Simulation summary

r2SCAN+rVV10 run on amorphous organosilicate dielectric (SiCOH) averaging 0.67 methyl groups per silicon atom (simulated as Si27C18O45H54), one HF molecule, at the bottleneck in one periodic cell, closest contact 2.20 Å between H of the gas and H of the glass, opening centred 2.43 Å from the nearest atom of the undisturbed structure (remark: not checked against measurements; the glass is a bond-switching model; a lower path may be missing) finished: permeation energy barrier ΔE_perm (top of the easiest pathway through the glass, with the free gas as zero) = -0.21 eV, diffusion barrier (highest point on the lowest-barrier path through the glass, relative to the lowest-energy site) = 0.37 eV, ΔE_ZPE for the barrier to permeation = 0.02 eV
rev-vdW-DF2 on r2SCAN+rVV10 geometries run on low-density a-SiO2, one Xe atom, bottleneck of one cell, ring = 9 Si + 9 O, d(bottleneck center–nearest atom) = 2.69 Å in the unperturbed host, guest–host d_min = 3.06 Å for Xe···O (remark: not checked against measurements; the glass is a bond-switching model; the top is approximate, as no saddle converged) finished: permeation energy barrier ΔE_perm (top of the easiest pathway through the glass, with the free gas as zero) = 0.33 eV, diffusion barrier (highest point on the lowest-barrier path through the glass, relative to the lowest-energy site) = 0.66 eV
rev-vdW-DF2 on r2SCAN+rVV10 geometries run on organosilicate glass (SiCOH) with one methyl group to three Si (modelled as Si30C10O55H30), one CO2 molecule, at one cell's bottleneck, centred 1.24 Å from the nearest atom of the undisturbed glass, closest contact C to H 2.37 Å (remark: not checked against measurements; the glass is a bond-switching model; one of the path's saddles is unconfirmed, so the barrier may be too low) finished: permeation energy barrier ΔE_perm (top of the easiest pathway through the glass, with the free gas as zero) = 0.25 eV, diffusion barrier (highest point on the lowest-barrier path through the glass, relative to the lowest-energy site) = 0.61 eV
PBE0-D3(BJ) on r2SCAN+rVV10 geometries run on x = 1.5 composition of a-SiOₓ modeled by Si44O66, one H2O molecule, bottleneck of one cell, ring = 10 Si + 9 O, d(bottleneck center–nearest atom) = 2.52 Å in the unperturbed host, guest–host d_min = 1.76 Å for H···O (remark: not checked against measurements; the glass is a bond-switching model) finished: permeation energy barrier ΔE_perm (top of the easiest pathway through the glass, with the free gas as zero) = -0.14 eV, diffusion barrier (highest point on the lowest-barrier path through the glass, relative to the lowest-energy site) = 0.40 eV